Computed values

Compound; Case; Functional; Remark; Result
OH-covered SiO2 (101) surface (α-cristobalite model) with 4.9 (Si-O)3Si-OH groups per nm²; "etch step (*NH)3SiF + HF(g) + NH3(g) → (*NH)2SiF2 + *NH2 + NH3(g) (HF breaking the Si-N back bond, with NH3 as the proton's relay; NH in place of three of the site's O neighbours), in-plane supercell area: 1.63 nm2"; HSE06-D3(BJ)//r²SCAN+rVV10; "not checked against measurements; a proton is already shared or passed in the adsorbed state"; joint adsorption energy of both molecules prior to reaction, with negative values for bound states -1.50 eV
Si-H/NH-terminated β-Si3N4(0001) at 6.0 and 6.0 nm⁻² respectively; etch step (*N)2(*NH)SiH + HF(g) + H2O(g) → (*N)2SiHF···*NH2 + H2O(g) (HF adding across the Si-N back bond (to *NH), with H2O as the proton's relay), lateral cell size: 1.50 nm²; r²SCAN+rVV10; not checked against measurements; "simultaneous adsorption energy of both reactant molecules (below zero when bound) -1.05 eV; reaction energy from separated reactants to separated products -0.01 eV; E(adsorbed products) − E(separated reactants) -0.44 eV; E_des of the gaseous product 0.43 eV"
H-terminated Si0.5Ge0.5(100)-(2×1) with one H per dimer atom; etch step (*Ge)(*Si)(*SiH)GeF + HF(g) + H2O(g) → (*Si)(*SiH)GeF2 + *GeH + H2O(g) (HF breaking the Ge-Ge back bond, with H2O as the proton's relay), reacting Ge with initial Ge–F 1.77 Å, Ge–Si 2.40 and 2.47 Å and Ge–Ge 2.44 Å, 2.44 Å bond cleaved, 1.22 nm² supercell; RPBE//r²SCAN+rVV10; "not checked against measurements; one random arrangement of the alloy"; "simultaneous adsorption energy of both reactant molecules (below zero when bound) -0.44 eV; reaction energy from separated reactants to separated products 0.56 eV; E(adsorbed products) − E(separated reactants) 0.53 eV; E_des of the gaseous product 0.02 eV"